## AgScMg2 [P4mm, tetragonal]
r2SCAN results
density: 4.013 g/cm³
mean distance to the nearest neighbour: 2.946 Å
lattice constant a: 3.442 Å
lattice constant c: 7.035 Å
mean distance from the Ag site to its 8 nearest neighbours: 2.911 Å

## CdScLaMg [F-43m, cubic], -1% strain applied along the [100] axis
r2SCAN results
density: 4.998 g/cm³
mean distance to the nearest neighbour: 3.248 Å
shortest distance from Cd to its first shell of neighbours: 3.245 Å
longest distance from Cd to its first shell of neighbours: 3.272 Å
mean transverse strain: 0.309 %

## BaSrZn2SiGa [P3m1]
r2SCAN results
density: 4.785 g/cm³
mean distance to the nearest neighbour: 2.807 Å
lattice constant a: 4.332 Å
lattice constant c: 9.686 Å
mean distance from the Ga site to its 3 nearest neighbours: 2.501 Å

## CdAg2I4 [I-42m]
HSE06 results
density: 4.971 g/cm³
mean distance to the nearest neighbour: 2.833 Å
lattice constant a: 6.605 Å
lattice constant c: 12.80 Å
mean distance from the Cd site to its 4 nearest neighbours: 2.821 Å

## Pb3Ga2La4Ge3 [C2, monoclinic]
r2SCAN results
density: 7.702 g/cm³
mean distance to the nearest neighbour: 2.821 Å
lattice constant a: 6.188 Å
lattice constant b: 17.29 Å
lattice constant c: 6.186 Å
β of the conventional cell: 91.09 °

## MgSc2GeO6 [R3]
r2SCAN results
density: 4.435 g/cm³
mean distance to the nearest neighbour: 1.952 Å
lattice constant a: 5.169 Å
lattice constant c: 13.73 Å
mean distance from the Sc site to its 6 nearest neighbours: 2.125 Å

## BaSiF6 [R-3, rhombohedral]
r2SCAN results
density: 4.288 g/cm³
mean distance to the nearest neighbour: 1.825 Å
lattice constant a: 5.153 Å
lattice constant c: 14.12 Å
mean distance from the Ba site to its 6 nearest neighbours: 2.765 Å
experiment: BaSiF6 (R-3m): density 4.29 g/cm³ (294 K)

## Zn2InZr [I-4m2, tetragonal]
r2SCAN results
density: 7.465 g/cm³
mean distance to the nearest neighbour: 2.905 Å
lattice constant a: 4.109 Å
lattice constant c: 8.875 Å
mean distance from the Zn site to its 12 nearest neighbours: 2.984 Å

## BaKSb [P6_3/mmc, hexagonal]
r2SCAN results
density: 4.220 g/cm³
mean distance to the nearest neighbour: 3.563 Å
lattice constant a: 6.031 Å
lattice constant c: 7.449 Å
mean distance from the Ba site to its 11 nearest neighbours: 3.781 Å

## Cu3Ir2Mo3 [Amm2, orthorhombic]
PBEsol results
density: 13.00 g/cm³
mean distance to the nearest neighbour: 2.578 Å
lattice constant a: 4.319 Å
lattice constant b: 5.326 Å
lattice constant c: 9.584 Å
mean distance from the Ir site to its 12 nearest neighbours: 2.694 Å

## LaTeI [P4/nmm, tetragonal]
r2SCAN results
density: 6.218 g/cm³
mean distance to the nearest neighbour: 3.255 Å
lattice constant a: 4.941 Å
lattice constant c: 8.609 Å
mean distance from the I site to its 8 nearest neighbours: 3.436 Å

## Zn4Zr4Cd3Mg [I4mm, tetragonal]
r2SCAN results
density: 7.060 g/cm³
mean distance to the nearest neighbour: 2.871 Å
lattice constant a: 4.394 Å
lattice constant c: 24.07 Å
mean distance from Mg to its 12 nearest neighbours: 3.012 Å
mean distance from Cd to its 12 nearest neighbours: 3.013 Å

## InYSSe [R3m, rhombohedral]
PBEsol results
density: 5.004 g/cm³
mean distance to the nearest neighbour: 2.838 Å
lattice constant a: 3.990 Å
lattice constant c: 22.73 Å
mean distance from the Y site to its 6 nearest neighbours: 2.785 Å

## Hg4SnSe2Te3 [Cm, monoclinic]
PBEsol results
density: 8.450 g/cm³
mean distance to the nearest neighbour: 2.808 Å
lattice constant a: 7.496 Å
lattice constant b: 4.324 Å
lattice constant c: 17.89 Å
β of the conventional cell: 97.89 °

## BAl2PAs2 [I-4m2, tetragonal]
PBEsol results
density: 3.602 g/cm³
mean distance to the nearest neighbour: 2.257 Å
lattice constant a: 3.717 Å
lattice constant c: 16.39 Å
mean distance from the B site to its 4 nearest neighbours: 2.177 Å

## InGa3P2Bi2 [Amm2]
r2SCAN results
density: 6.153 g/cm³
mean distance to the nearest neighbour: 2.527 Å
lattice constant a: 4.247 Å
lattice constant b: 8.401 Å
lattice constant c: 12.16 Å
mean distance from the Bi site to its 4 nearest neighbours: 2.723 Å